DFT results

Na4Ga3Ge [Pmm2] by PBEsol -> near-Fermi-level density of states (DOS, window half-width ≈ 0.2 eV) 0.468 states/eV per atom
TiWCo3 [Cc] by PBEsol -> ⟨d⟩ from the Ti site to its 6 NNs 2.481 angstrom
YFe2C6 [P6/mmm], in the YFe2O6 lattice by SCAN+rVV10 -> near-Fermi-level density of states (DOS, window half-width ≈ 0.2 eV) 0.462 states/eV per atom, spin polarisation in the vicinity of the Fermi level 4.30 %, maximum local spin moment 2.901 μB
V2ZrCo3 [P4/mmm] by N12 (remark: doubtful: it includes the strain energy of another functional's geometry) -> formation enthalpy -0.16 eV per atom
TiTa2NiSi4 [Pm] by SevenNet-l3i5 (machine-learned potential) -> volume 14.8 Å3/atom
ZrIr7 [Fm-3m], uniaxial strain ε = +2% along [110] by r2SCAN -> volume 15.0 Å3/atom
C2P2O6S2 [C2/c], at 6 GPa by rVV10 -> minimum optical phonon frequency ω_min at the Γ point (imaginary modes negative) 34.78 cm^-1
KScPb2O6 [P4/mmm], at p = 6 GPa by MACE-MPA-0 (machine-learned potential) -> volume 14.1 Å3/atom
WOBr3 [C2/m] by r²SCAN+rVV10 -> volume 24.9 Å3/atom
CaLaAuCd [F-43m] by optB86b-vdW -> volume 26.3 Å3/atom
ZrMoSi [Pnma] by HSE06 -> near-Fermi-level density of states (DOS, window half-width ≈ 0.4 eV) 0.349 states/eV per atom
Ta5WRu4 [P4/mmm] by PET-OMat-S (machine-learned potential) (remark: doubtful: the cell is unstable against strain in DFT) -> Hill-averaged shear modulus G_H 56.95 GPa, Hill Young's modulus E_H 158.6 GPa, elastic stiffness c11 288.7 GPa, elastic stiffness c12 244.9 GPa, elastic stiffness c13 199.5 GPa, elastic stiffness c33 348.5 GPa
Ta3ZnN [Cmcm], at 4 GPa by r²SCAN+SOC -> near-Fermi-level density of states (DOS, window half-width ≈ 0.2 eV) 0.317 states/eV per atom
GeSb2Te4 [R3m], under +0.75% shear between [1-100] and [0001] by rev-vdW-DF2 -> strain energy E_s 0.073 meV per atom, shearing stress (τ) 0.094 GPa
HfSn4Se10 [P-3m1], uniaxial strain ε = -1.5% along [1-100] by rev-vdW-DF2 -> strain energy E_s 1.742 meV per atom, uniaxial normal stress (compression negative) -1.407 GPa
Cs4Mg2Cd2Sb3As [Fmm2] by mBJ -> m_e* 0.25 m_0
PdAuIn2 [P-3m1] by PBEsol+DMFT -> largest screened d-shell local moment in the paramagnetic phase 0.000 μB, maximum equal-time d-shell moment 0.681 μB, quasiparticle mass renormalization 1.004
BaPbHgO2I2 [Cm] by vdW-DF-C09 -> formation enthalpy -1.61 eV per atom
FeIr3 [Pm-3m] by OFR2 -> near-Fermi-level density of states (DOS, window half-width ≈ 0.4 eV) 1.022 states/eV per atom, maximum local spin moment 2.644 μB
HfWV2C4 [C2/m] by PBEsol -> volume 10.0 Å3/atom
HfMo2 [Fd-3m] by HISS -> near-Fermi-level density of states (DOS, window half-width ≈ 0.2 eV) 0.344 states/eV per atom
In4AlP4Sb [Imm2] by r²SCAN+rVV10 (remark: doubtful: it includes the strain energy of another functional's geometry) -> formation enthalpy -0.34 eV per atom
Mn6SiGeC2 [I-42m], (001) biaxial strain, ε = +1% by r2SCAN -> lattice parameter a 5.295 angstrom, unit-cell edge length c 8.317 angstrom, mass per unit volume 6.472 g cm⁻³, average nearest-neighbor distance 2.078 angstrom, minimum first-shell coordination distance d_min of Si 2.443 angstrom, maximum distance from Si to its first-shell neighbors 2.647 angstrom
MnCuZn6 [Fm-3m] by vdW-DF-C09 (remark: not the ground state) -> magnetic moment per atom 0.27 Bohr magnetons per atom
Zr4SnC2Se [P-6m2] by LDA -> near-Fermi-level density of states (DOS, window half-width ≈ 0.2 eV) 0.365 states/eV per atom
C2H6N10S2 [P-1], +1% biaxial strain in the (001) plane, other dimensions held by r²SCAN+D3(BJ) -> strain energy E_s 0.383 meV per atom, mean in-plane stress σ_∥ (positive = tensile) 0.587 GPa
AgAu7CuSn2 [Cm], uniaxial strain ε = -1.5% along [100] by r2SCAN -> lattice parameter a 14.41 angstrom, lattice parameter b 4.395 angstrom, unit-cell edge length c 6.505 angstrom, mass per unit volume 14.41 g cm⁻³, average nearest-neighbor distance 2.726 angstrom, minimum first-shell coordination distance d_min of Ag 2.792 angstrom
NaHgSe [C2/m] by r2SCAN (remark: doubtful: it includes the strain energy of another functional's geometry) -> formation enthalpy -0.71 eV per atom
Pb3ZnSTe3 [R3m] by PBEsol -> m_e* 0.43 m_0
K2BaIrO4 [I-4m2], (001) biaxial strain, ε = -2% by optB88-vdW -> maximum local spin moment 1.509 μB
SnMgSSe, sheet by vdW-DF-cx (remark: doubtful) -> CBM depth below vacuum 4.29 eV
InGaSSe [Pmn2_1], (001) biaxial strain, ε = +2% by GLLB-SC (remark: doubtful) -> directionally averaged hole effective mass (harmonic mean) 0.563 m_0